Hf1 O8 Si2 Zr1 [C222, No. 21], uniaxial [100] strain of +1% | HSE06@PBE | calculated E<sub>g</sub>^dir: 5.498 eV